[RPBE ΔSCF on r2SCAN+rVV10 geometries] bare Ru(0001), surface Ru atom (bonded to H and 9 Ru, and to Ge of the adsorbate; 0.1 Å above the adsorbate-free surface's top heavy atom; one of 3 alike) beside reacted GeH4 (split into GeH (on Ru) and 3 × H (on Ru)), coverage 0.99 per nm² (remark: its lab check passed, but had no case like this; other products may be lower): Ru 3d5/2 core-level binding energy relative to E_F (calibrated against one experimental peak) = 279.67 eV, ΔE_B(Ru 3d5/2) relative to the substrate line = -0.33 eV
[RPBE ΔSCF on r2SCAN+rVV10 geometries] bare RuAl(110), surface Ru atom (bonded to 6 Al and 4 Ru, and to 2 Cl of the adsorbate; 0.2 Å above the adsorbate-free surface's top heavy atom) beside reacted NbCl5 (split into Cl3Nb (on Al and Ru) and 2 × Cl (on Al and Ru)), coverage 1.00 per nm² (remark: its lab check passed, but had no case like this; its calibration, in a metal, may not carry over; other products may be lower): Ru 3d5/2 core-level binding energy relative to E_F (calibrated against one experimental peak) = 278.86 eV